According to r²SCAN+rVV10, the reaction SiH3CH3(g) → SiH2CH3* + H* (dissociative adsorption) at facing atoms of two dimer rows (bare Si and bare Si) on bare silicon (001) wafer surface, 2×1 reconstructed (surface cell area 2.36 nm²) has a zero-point correction to Ea from the adsorbed state of 0.00 eV, a difference in zero-point energy between the transition state and the separated reactants of 0.03 eV and a ZPE correction to the adsorption energy of the unreacted adsorbed state of 0.03 eV.